Simulation summary

Q: What does r²SCAN give for VLiP₂Se₆ (C2)?
A: The formation enthalpy is -0.60 eV/atom.

Q: What does r2SCAN+rVV10 give for Y3HgTe2 (P-3m1)?
A: The formation enthalpy is -1.24 eV/atom.

Q: What does r²SCAN give for CuAg₂₄P₂₃S₂₄ (Cm)?
A: The formation enthalpy is -0.15 eV/atom.

Task: estimate the r2SCAN+rVV10 result for PrAgAsP (P21/m).
Answer: formation enthalpy -0.90 eV/atom

Q: What does r²SCAN give for Zr5MoN6 (C2/m)?
A: The formation enthalpy is -1.66 eV/atom.

Task: estimate the r2SCAN+rVV10 result for MnGe₂Te₄ (R-3m).
Answer: formation enthalpy -0.21 eV/atom

Task: estimate the r²SCAN result for Y12Cu5In (Immm).
Answer: formation enthalpy -0.21 eV/atom

Q: What does r²SCAN give for Ca2Zn3Ga (Cm)?
A: The formation enthalpy is -0.41 eV/atom.

Q: What does r²SCAN give for SnCu₂Tl₂Te₄ (Ibam)?
A: The formation enthalpy is -0.21 eV/atom.

Task: estimate the r2SCAN+rVV10 result for AcH₂I (P-3m1).
Answer: formation enthalpy -1.12 eV/atom

Q: What does r2SCAN+rVV10 give for Bi4GeSe4 (P-3m1)?
A: The formation enthalpy is -0.26 eV/atom.

Q: What does r2SCAN+rVV10 give for SnIn₂Se₄ (Cc)?
A: The formation enthalpy is -0.59 eV/atom.